β-Si3N4(0001) with 6.0 NH2 and 6.0 NH per nm², band of the symmetric Si-N stretch of NH bonded to two Si (mixed with the symmetric Si-O stretch of O bonded to C and Si; one mode per cell) at the reacting site after the step N-H* + SiPh(OMe)3 → N-SiPh(OMe)2* + MeOH, 1.5 nm² cell; r2SCAN+rVV10 (remark: such values missed their lab check in r2SCAN+rVV10; the product may have lower forms); harmonic frequency: 798 1/cm
amorphous oxide with a metal composition of In:Ga:Zn = 3:1:1, In atom (bonded to 5 O; to 6 O without the defect; 2.60 Å from the defect) at an O vacancy holding one H (charge +1; as H on metal; the missing O was bonded to 2 In and 1 Ga; nearest metals Ga at 1.8 Å, In at 2.1 Å, In at 2.6 Å, In at 3.2 Å and In at 3.7 Å); DFT-r2SCAN (remark: such values missed their lab check, which had only other elements; a learned potential made the glass); quadrupole coupling constant C_Q of ¹¹⁵In: 250 MHz; EFG asymmetry parameter η: 0.31
Al vacancy near the SiO2/Al0.25Ga0.75N interface, polar faces of Al0.25Ga0.75N, 5.9 Å from interface 1 toward the Al0.25Ga0.75N bulk, metal-polar (0001) Al0.25Ga0.75N/SiO2 boundary, bonds to 4 N; HISS (remark: one site in one model; not converged with the cell's size; an unsure charge correction; the same calculation in HSE06 missed its lab check); ε(-1/-2) − E_VBM, Al0.25Ga0.75N: 2.12 eV; ε(-2/-3) − E_VBM, Al0.25Ga0.75N: 2.62 eV
pristine (001) facet of monoclinic-phase HfO2, ordered monolayer of the carboxylic acid C13H10O2 (R-COOH → RCOO* + H*, R = biphenyl-4-yl, H* on a surface anion); optB88-vdW on rev-vdW-DF2 geometries (remark: this kind of calculation missed its lab check; at one density or more, includes a rearrangement of the surface); packing density with the lower energy per molecule (2.53 vs. 3.79): 2.53 molecules/nm²
amorphous oxide with a metal composition of In:Ga:Zn = 2:3:1, O atom (bonded to 2 In and 1 Ga; 3.39 Å from the defect) at an O vacancy holding one H (charge +1; as H on metal; the missing O was bonded to 1 In and 2 Ga; nearest metals Ga at 1.8 Å, In at 2.2 Å, Ga at 2.5 Å, Ga at 3.4 Å and Ga at 3.8 Å); DFT-r2SCAN (remark: such values missed their lab check; a learned potential made the glass); nuclear quadrupole coupling constant C_Q of ¹⁷O: -3.48 MHz; EFG asymmetry parameter η: 0.47
methyl-terminated OSG (SiCOH) with Me/Si ≈ 0.33 (Si30C10O55H30 cell), reaction Si-O + H2S → Si-SH + H-O of one molecule with one Si-O bond, for one 1.62 Å Si–O bond chosen for its low-energy transition state, attacked Si coordinated by 4 O, leaving O by 2 Si, Si–O–Si angle 122°; r2SCAN+rVV10 (remark: this method missed its lab check on reaction energies; the glass is a bond-switching model); ΔrE relative to the infinitely separated molecule and glass, negative if exoergic: 0.47 eV
F on O's site in amorphous InGaZnO4, at an O site originally bonded to Zn at 1.92 Å, Zn at 1.95 Å, In at 2.09 Å, Zn at 2.22 Å; DFT-r2SCAN (remark: a learned potential made the glass; not checked against measurements; one site in one model); Fermi level, counted upwards from the conduction band minimum, at which the ion takes two electrons and parts into a neutral O vacancy and a distant ion (charge +1): 0.67 eV
Ir_i in amorphous GeSe2, +2 charge state, Fermi level at the middle of the gap, averaged over supercells using the most stable site in each; r2SCAN+rVV10 on r2SCAN geometries (remark: not checked against measurements; a learned potential made the glass; the guest binds to a flaw of the glass in some cells); solution energy with bulk iridium as the reference state: 0.75 eV; solution energy (atomic Ir reference): -6.83 eV
hydroxylated α-Al2O3(0001) surface with 5.1 terminal and 5.1 bridging OH groups per nm², surface Al atom (bonded to 3 O, and to Cl of the adsorbate; 1.7 Å below the adsorbate-free surface's top heavy atom) beside reacted BCl3 (split into BCl2 (on O) and Cl (on Al)), θ = 0.73 nm⁻²; PBEsol ΔSCF on r2SCAN+rVV10 geometries (remark: its lab check passed, but had no case like this; its calibration, in a metal, may not carry over; other products may be lower); EB(Al 2p3/2) (adsorbate-free surface E_vac = 0, calibrated to one experimental line): 79.53 eV
Ge(111) with a monolayer of H (one on each outermost Ge atom), etch step (*Ge)GeHF2 + HF(g) + H2O(g) → *GeH + GeHF3(g) + H2O(g) (HF breaking the last Ge-Ge back bond, with H2O as the proton's relay), computational cell spanning 1.25 nm² in the surface plane; r2SCAN+rVV10; lower bound on the imaginary frequency of the transition state: 886 1/cm
reaction Ir(hfac)(CO)2* + O* → Ir(CO)2* + CF3C(O)2CHC(CF3)O* on Ir(211) precovered with 5.5 O per nm², 1.82 nm² cell, hfac: hexafluoroacetylacetonate; harmonic transition-state theory on rev-vdW-DF2 (remark: this method missed its lab check on clean surfaces' barriers; the layer rearranges into a higher form than its reference, and a lower one may exist; the barrier may be too high, as the path starts above the reactants' lowest state; the search may have missed a lower arrangement of the layer; the barrier may be too low, as DFT didn't follow the whole path; DFT didn't follow the whole path; may be too fast, as any rise to the separated fragments isn't counted); log10 of the forward rate constant in s⁻¹ at 200 °C, per site at unit coverages: 0.1; log10 of the forward rate constant in s⁻¹ at 300 °C, per site at unit coverages: 2.4; log10 of the forward rate constant in s⁻¹ at 400 °C, per site at unit coverages: 4.1
AlF3, struck Al lattice atom, α-AlF3, coordination 6 (F), 176-atom cell at 0 K, knock-on direction ≈3° from [10-10] and 40° from the nearest bonded neighbour, miss distance 1.1 Å to the F atom 1.4 Å ahead; r2SCAN molecular dynamics (remark: not checked against measurements); stored energy E_stored of the relaxed displacement damage from a primary knock-on atom of 81 eV: 7.59 eV; stored energy E_stored of the relaxed displacement damage from a primary knock-on atom of 88.7 eV: 11.89 eV
NO adsorbed on Rh(111) precovered with 1.9 (MeCp) per nm², 1.57 nm² cell; RPBE//rev-vdW-DF2 (remark: the same calculation in rev-vdW-DF2 missed its lab check on clean surfaces); ΔE_ads (negative for stable adsorption): -1.96 eV
amorphous SiO2 with 4.1 OH per nm², band of the Si-O stretch of OH bonded to Si (the higher in wavenumber of 2 such; 2 modes per cell) at the reacting site after the step O-H* + Hf(NEtMe)4 → O-Hf(NEtMe)3* + HNEtMe, 1.5 nm² cell; r2SCAN+rVV10 (remark: such values missed their lab check in r2SCAN+rVV10; one small patch, and a learned potential made the glass; the product may have lower forms); intensity-weighted band center in the harmonic approximation: 980 1/cm; harmonic wavenumber after deuteration (H → D): 973 1/cm
MgO, B-Li pair (B(Mg)–Li(Mg)), in the q = 0 charge state; DFT-r2SCAN (remark: such values missed their lab check, which had only other elements); Mg 2p binding-energy shift from the defect-free crystal in the initial-state approximation (average of 2 atoms 2.5 Å from the defect center): 0.37 eV; Mg 2p binding energy shift relative to defect-free bulk in the initial-state approximation (single atom 3.2 Å from the defect centre): 0.39 eV; Mg 2p binding energy shift relative to defect-free bulk in the initial-state approximation (single atom 3.4 Å from the defect centre): -0.04 eV; Mg 2p binding-energy shift from the defect-free crystal in the initial-state approximation (average of 2 atoms 3.7 Å from the defect center): -0.10 eV; Mg 2p binding energy shift relative to defect-free bulk in the initial-state approximation (single atom 3.9 Å from the defect centre): -0.04 eV; Mg 2p binding energy shift relative to defect-free bulk in the initial-state approximation (single atom 4.5 Å from the defect centre): 0.47 eV
amorphous oxide with a metal composition of In:Ga:Zn = 1:4:1, In atom (with a share of the trapped electrons; neighbours O at 2.07, 2.10, 2.11 and 2.21 Å; nearest metal Ga at 2.61 Å; 4.79 Å from the defect) at interstitial H (charge -1; as a hydroxyl; nearest metals Ga at 2.5 Å, Ga at 2.6 Å, In at 2.8 Å, Ga at 2.8 Å and Ga at 3.6 Å); LAK on r2SCAN geometries (remark: such values missed their lab check, which had only other elements; a learned potential made the glass; metals trap two of the electrons, and in HSE06 such forms are almost never as stable as charge +1); quadrupole coupling constant C_Q of ¹¹⁵In: 257 MHz; EFG asymmetry parameter η: 0.54